DFT-PBEsol run on Ta2B (space group Pbcn), (001) surface, 11.3 Å film finished: DOS within ~0.2 eV of EF = 0.587 states/eV per atom
DFT-PBEsol run on InO3Sc (space group R32, rhombohedral) finished: mean electronic dielectric constant ε∞ = 4.768, directionally averaged long-wavelength refractive index = 2.184, birefringence n∥ − n⊥ relative to the optic axis = -0.083
DFT-PBEsol run on HfO8Zr3 (space group Pmm2, orthorhombic), v_O^{0} (site 3 of 6), vs. pure elements, 24 atoms/cell finished: E_form = 6.0 eV
HSEsol run on BiSbSe3, 2D sheet finished: calculated widest DOS gap near the Fermi level EF = 1.114 eV, calculated HOMO-LUMO gap = 1.114 eV